First-principles data

crystal, symmetry, system, method, remark, result, lab value
a-ZrO2, -, "Pt(i), averaged over sites, Fermi level at the valence band maximum, referenced to fcc Pt", DFT-r2SCAN, the same calculation in HSE06 failed its lab check; a learned potential made the glass, formation energy (charge +3) -2.06 eV; formation energy (charge +2) -1.64 eV; formation energy (charge +1) 0.76 eV; formation energy (charge 0) 2.35 eV; formation energy (charge -1) 5.99 eV, -
Pd2PtTe6, C2/m, -, r2SCAN+rVV10, -, field gradient Vzz (Pt) 7.18 ×10²¹ V/m²; field gradient's asymmetry (Pt) 0.10, -
AuRhBr4, #15, Au-197 Moessbauer spectrometry, r2SCAN+rVV10, -, quadrupole splitting (Au) -3.88 mm/s; field gradient Vzz (Au) -36.6 ×10²¹ V/m²; field gradient's asymmetry (Au) 0.04, -
yttrium polyphosphate, #20, temperature: 300 K, DFT-r2SCAN, -, frequency below which heat is carried in 100 nm grains (50%) 74 cm-1; frequency below which heat is carried in 100 nm grains (90%) 331 cm-1, -
ScNb6Cl18, #148, -, DFT-HSE06, -, calculated band gap 0.70 eV, -
millerite (nickel monosulfide), -, -, DFT-r2SCAN, "The state that began with all its spins parallel has lost its moments, and lies 4.7 meV per spin above this order in r2SCAN, which is far less than parallel spins do in the model. So its spins don't follow the model, and none of these values can be relied on", Neel temperature 199 K; mean field temperature 332 K; Curie Weiss temperature -360 K; magnon bandwidth 349 meV; fastest magnon speed 160 km/s, "NiS (α, NiAs type): Néel temperature = 265 K (coincides with metal to near-semiconductor transition); NiS (β, NiAs type, P63/mmc): Curie-Weiss temperature = -3000 K (powder, approximate, fit 300-750 K, magnetic susceptibility)"
BaAu2ZnAl, #119, -, DFT-r2SCAN, -, quadrupole coupling size (Au) 129 MHz; highest NQR line (Au) 68.7 MHz, -
MoFePt2, #139, -, DFT-r2SCAN, -, field gradient Vzz (Pt) -5.04 ×10²¹ V/m²; field gradient's asymmetry (Pt) 0.00, -
Ir2CuAl8, #71, Ir-193 Moessbauer spectrometry, DFT-r2SCAN, -, quadrupole splitting (Ir) 0.88 mm/s; field gradient Vzz (Ir) 5.44 ×10²¹ V/m²; field gradient's asymmetry (Ir) 0.52, -
Ba6IrPd2, Pnnm, -, DFT-r2SCAN, -, field gradient Vzz (Ir) 4.58 ×10²¹ V/m²; field gradient's asymmetry (Ir) 0.24; quadrupole coupling size (Ir) 90.5 MHz; highest NQR line (Ir) 45.7 MHz; field gradient Vzz (Pd) -0.83 ×10²¹ V/m²; field gradient's asymmetry (Pd) 0.49, -
MnRh2IrO8, #65, Ir-193 Moessbauer spectrometry, DFT-r2SCAN, -, quadrupole splitting (Ir) -3.22 mm/s; field gradient Vzz (Ir) -19.4 ×10²¹ V/m²; field gradient's asymmetry (Ir) 0.67, -
BaAuZn2, #160, Au-197 Moessbauer spectrometry, DFT-r2SCAN, -, quadrupole splitting (Au) 3.46 mm/s; field gradient Vzz (Au) 32.6 ×10²¹ V/m²; field gradient's asymmetry (Au) 0.00, -
SrAgSeF, #129, -, HSE06 + spin-orbit coupling, -, undoped carriers of each sign (900 K) 2.6e+14 per cm³, -
cubic GaMo4Se8, -, -, DFT-HSE06, -, calculated least direct gap 1.13 eV, -
NaAuC2, #123, -, DFT-r2SCAN, -, field gradient Vzz (Au) -95.2 ×10²¹ V/m²; field gradient's asymmetry (Au) 0.00, -
Ca3Al2As4, #15, H(i), DD-RSH-CAM, -, transition level above valence band (+1/-1) 0.53 eV; transition level below conduction band (+1/-1) 1.34 eV, -
Ba2Bi2O7, #74, "O(i), atomic chemical potentials pinned by the products of host decomposition", r2SCAN with HSE06 band edges, -, formation energy with Fermi level in mid gap 0.31 eV, -
film of a-SiO2 on Si(001), -, -, r2SCAN with HSE06 band edges, the glass was annealed by switching bonds; this method missed its lab check, hole barrier 3.58 eV; photoemission threshold 3.59 eV, "the interface of Si with SiO2: valence band offset = 4.6 eV (Si's edge is the higher, approximate, gate oxide on Si)"
ordered Rb1.5Na0.5HgH4, #164, -, DFT-r2SCAN, -, field gradient Vzz (Hg) -21.7 ×10²¹ V/m²; field gradient's asymmetry (Hg) 0.00, -
Ba8Au4Zn, C2/m, -, DFT-r2SCAN, -, states at Fermi level with spin-orbit coupling 0.77 per eV per atom, -
Ti3MnRu2, P4/mmm, -, r2SCAN + spin-orbit coupling, -, magnetic anisotropy constant -0.24 MJ/m³; magnetic anisotropy energy -0.13 meV per magnetic atom, -
Ba2Ag2ZnO2Se2, #64, -, HSE06 + spin-orbit coupling, -, undoped conductivity over relaxation time (900 K) 3.1e-05 ×10¹⁸ per Ω m s, -
VNi3Pt3, #176, -, r2SCAN + spin-orbit coupling, -, magnetic anisotropy constant -0.50 MJ/m³; magnetic anisotropy energy -0.071 meV per magnetic atom, -
Cs2Au2SnS4, Fddd, -, r2SCAN+rVV10, -, field gradient Vzz (Au) -53.8 ×10²¹ V/m²; field gradient's asymmetry (Au) 0.35, -
LaCrO4(OH), #14, temperature: 300 K, DFT-r2SCAN, -, lattice thermal conductivity within one 100 nm grain (b) 1.1 W/(m K), -
Fe14CoZn, #65, -, r2SCAN + spin-orbit coupling, -, "orbital moments (spins along c, Zn) -0.002 μB; orbital moments (spins along b, Zn) -0.002 μB", -
BaAg2O4, I41/a, -, DFT-r2SCAN, -, electron polaron mass 9.9 m_e, -
SrRhIr, #74, -, DFT-r2SCAN, -, field gradient Vzz (Rh) -4.36 ×10²¹ V/m², -
KNaLaNbO5, P4/nmm, "F on O's site, site 8j at 0.02 0.02 0.68, in the growth that favours it most", r2SCAN with HSE06 band edges, further charges may be stable, formation energy with Fermi level in mid gap -0.67 eV, -
MnAt2, P-3m1, -, r2SCAN + spin-orbit coupling, -, magnetic anisotropy constant 0.23 MJ/m³; magnetic anisotropy energy 0.16 meV per magnetic atom, -
Ca2Bi2O5, #2, negative charge carriers (e⁻), r2SCAN + spin-orbit coupling, -, Seebeck coefficient at 600 K (doping 1e+21 per cm³) -64 μV/K, -
orthorhombic barium titanium oxide, -, Al(Ti), r2SCAN with HSE06 band edges, "further charges may be stable; By its imaginary polar vibration the perfect crystal would distort at 0 K, and these numbers are for the undistorted form", transition level above valence band (+1/-1) 0.83 eV; transition level below conduction band (+1/-1) 2.92 eV, -